DFT results

Compound  Space group  Method  Result
Ba2CoSi2O7  P-421m  HSE06 hybrid DFT  calculated least direct gap 4.80 eV
CeNiGe  P63/mmc, No. 194  HSE06 hybrid DFT  sizes of the largest moments within atomic spheres (Ce) 1.03 μB; sizes of the largest moments within atomic spheres (Ni) 0.40 μB; sizes of the largest moments within atomic spheres (Ge) 0.11 μB